| Formula | Space group | System | Functional | Workfunction [eV] |
|---|---|---|---|---|
| L12 AuCu3 | Pm-3m | (111) surface, 10.7 Å film | DFT-PBE | 4.49 |